With revPBE, we obtain for SnHfSiO6 [P2221, orthorhombic] (P2221 order with 100% unlike pairs) an E_form of -2.23 eV atom⁻¹.
Calculations on ZrTa7Si8 [Amm2, orthorhombic] with DFT (r2SCAN) (remark: doubtful: it includes the strain energy of another functional's geometry) yield an E_form of -0.27 eV atom⁻¹.
With r²SCAN+rVV10, we obtain for Sn3TeSe5 [P3m1, trigonal] (remark: doubtful: it includes the strain energy of another functional's geometry) an E_form of -0.36 eV atom⁻¹.
With DFT (PBE), we obtain for HfGe [Cmcm, orthorhombic] an E_form of -0.49 eV atom⁻¹.